* Ca3Ga2Si2 (C2/m): r²SCAN reflectance (450 nm) 41 %, reflectance (550 nm) 39 %, reflectance (633 nm) 45 %, reflectance (650 nm) 46 %
* SrAg6In6 (Immm): r²SCAN reflectance (450 nm) 70 %, reflectance (550 nm) 74 %, reflectance (633 nm) 75 %, reflectance (650 nm) 75 %
* MgNiIn5 (P4/mmm): r²SCAN reflectance (450 nm) 75 %, reflectance (550 nm) 77 %, reflectance (633 nm) 77 %, reflectance (650 nm) 76 %
* Zr5GeBi2 (Pbam): r²SCAN reflectance (450 nm) 41 %, reflectance (550 nm) 49 %, reflectance (633 nm) 50 %, reflectance (650 nm) 51 %
* SrCa3Ni (Pm-3m): r²SCAN reflectance (450 nm) 60 %, reflectance (550 nm) 53 %, reflectance (633 nm) 61 %, reflectance (650 nm) 61 %
* Sr2Au3 (Immm): r²SCAN reflectance (450 nm) 44 %, reflectance (550 nm) 52 %, reflectance (633 nm) 56 %, reflectance (650 nm) 57 %
* CaRh2Sb2 (C2/m): r²SCAN reflectance (450 nm) 41 %, reflectance (550 nm) 47 %, reflectance (633 nm) 48 %, reflectance (650 nm) 48 %
* NiRh2Sn4 (C2/m): r²SCAN reflectance (450 nm) 49 %, reflectance (550 nm) 52 %, reflectance (633 nm) 56 %, reflectance (650 nm) 56 %
* YZrCu (Cmcm): r²SCAN reflectance (450 nm) 53 %, reflectance (550 nm) 55 %, reflectance (633 nm) 55 %, reflectance (650 nm) 55 %
* HfZr3In2C2 (P3m1): r²SCAN reflectance (450 nm) 47 %, reflectance (550 nm) 51 %, reflectance (633 nm) 50 %, reflectance (650 nm) 50 %
* Rh4Pt4Sb (I4/mmm): r²SCAN reflectance (450 nm) 66 %, reflectance (550 nm) 67 %, reflectance (633 nm) 69 %, reflectance (650 nm) 69 %
* La4CoInTe (Cmcm): r²SCAN reflectance (450 nm) 39 %, reflectance (550 nm) 45 %, reflectance (633 nm) 47 %, reflectance (650 nm) 48 %
* Ba3Pd2Au4 (C2/m): r²SCAN reflectance (450 nm) 40 %, reflectance (550 nm) 37 %, reflectance (633 nm) 41 %, reflectance (650 nm) 41 %
* Sc2Ru12P7 (P-6): r²SCAN reflectance (450 nm) 52 %, reflectance (550 nm) 54 %, reflectance (633 nm) 54 %, reflectance (650 nm) 54 %
* NiPtO2 (R-3m): r²SCAN+U reflectance (450 nm) 27 %, reflectance (550 nm) 43 %, reflectance (633 nm) 50 %, reflectance (650 nm) 51 %
* Y11Zn4Al9 (Cmmm): r²SCAN reflectance (450 nm) 55 %, reflectance (550 nm) 54 %, reflectance (633 nm) 57 %, reflectance (650 nm) 56 %